Calculated properties

| crystal | symmetry | system | theory | remark | core-level Cu 2p binding-energy shift (relative to the perfect crystal) [eV] | initial-state part of the Cu 2p shift (relative to the perfect crystal) [eV] | final-state (screening) part of the Cu 2p shift (relative to the perfect crystal) [eV] |
|---|---|---|---|---|---|---|---|
| cuprous oxide | Pn-3m | vacancy-Cl pair (v_O–Cl_O), charge -1, atom: Cu with 1 Cl at 2.15 Å and 5 Cu at 2.34 to 2.65 Å, part of the defect | r²SCAN ΔSCF | such values missed their lab check, which had only other elements | -0.32 | -0.55 | 0.23 |